Calculated properties

AlN(0001), with three F for every four top Al atoms, intact adsorbed TiCl4, coverage 1.00 per nm² | r2SCAN on r2SCAN+rVV10 geometries (remark: the slab has an unscreened polarization field; a bond of the surface opens) | shift of the vacuum level by the adsorbate (relative to the adsorbate-free surface): 0.40 eV
Zn-O bond cleavage in Zn(OH)(H2O)2-OSn(OH)3 (a cluster model for In, Ga, Zn or Sn oxides such as IGZO or ITO) by HF2⁻ in aqueous solution, 3 additional explicit waters, etchant concentration 1 mol L⁻¹, via initial coordination of the entering ligand to the metal, not the lowest route located | ωB97M-V/SMD//B3LYP-D4 (remark: this method missed its lab check; the metal has fewer neighbors than in many solids, so may react far more easily than its film; the metal may hold too few waters; ωB97M-V's barriers on metals are below measured ones; forms with a further bridge, which can be much lower, were left out) | Gibbs energy barrier at 25 °C (largest rise from the reactants or any minimum reached first): 42.4 kJ/mol
alpha-quartz silica (P3221), Zr substituting for Si paired with C substituting for Si, charge -1, spin 1/2, about C1 symmetry, nucleus: Si with 4 O at 1.60 to 1.62 Å, 2.54 Å from the atom with the most spin | r2SCAN on HSE06 geometries (remark: a lower, rearranged state exists) | net spin on the atom (in its Voronoi cell): 0.003 electrons
rutile TiO2 with 1 Bi for Ti and 1 interstitial H in 16 formula units, lowest arrangement found, stress-free, space group P1, the ideal rutile cell's axes a ≤ b, single domain at 0 K and fixed strain | PBEsol (remark: the same calculation in r2SCAN+rVV10 missed its lab check; the rutile cell can't hold a distortion that may lower it; a very soft mode makes the permittivity uncertain along one axis; functionals disagree on how polar it is; the cell is polar, so this may be a frozen ferroelectric's response; undoped rutile TiO2 comes out much too soft) | lowest principal static permittivity: 152 | middle principal static permittivity: 204 | highest principal static permittivity: 650